First-principles data

[PBEsol] LiAgTaNbO6 (R3): density = 7.030 g/cm³, mean distance to the nearest neighbour = 1.979 Å, lattice constant a = 5.348 Å, lattice constant c = 13.86 Å, mean distance from the Ag site to its 6 nearest neighbours = 2.514 Å
[r²SCAN] V₂Cl (C222, orthorhombic): density = 5.064 g/cm³, mean distance to the nearest neighbour = 2.388 Å, lattice constant a = 3.217 Å, lattice constant b = 4.919 Å, lattice constant c = 5.691 Å, mean distance from the Cl site to its 4 nearest neighbours = 2.476 Å
[rev-vdW-DF2] Bi₂O₂Te (R3m, rhombohedral): density = 8.908 g/cm³, mean distance to the nearest neighbour = 2.575 Å, lattice constant a = 3.854 Å, lattice constant c = 25.11 Å, mean distance from the Bi site to its 3 nearest neighbours = 2.475 Å
[LDA] Co2MoVAs4 (P-6m2): density = 8.336 g/cm³, mean distance to the nearest neighbour = 2.366 Å, lattice constant a = 3.386 Å, lattice constant c = 11.33 Å, mean distance from the As site to its 6 nearest neighbours = 2.417 Å